DFT results

r2SCAN+rVV10 gives an SnS-type monolayer of GeS (at -2% strain along the zigzag axis with the other axis held, uniform polarization reversal at fixed lattice, at the transition state) (remark: not checked against measurements) a shortest Ge-S distance (Ge with 5 neighbors) of 2.33 Å and a longest Ge-S distance (Ge with 5 neighbors) of 3.35 Å.